Simulation summary

Calculations on InZrTe2 (P-6m2, no. 187) with r²SCAN yield a density of 6.51 g/cm^3, a cohesive energy of the solid of 3.87 eV atom⁻¹ and a N(E_F) of 0.299 per eV per atom.
With r²SCAN, we obtain for double perovskite Cs2AgAsCl6 (Fm-3m, no. 225) a CBM effective mass of 0.35 m₀.